Simulation summary

formula & symmetry & system & theory & RMS displacement of H along one axis at 298 K (r2SCAN) [angstrom] \\
\hline
Ba$_2$H$_3$I & #164 & element: H & r2SCAN, harmonic & 0.188 \\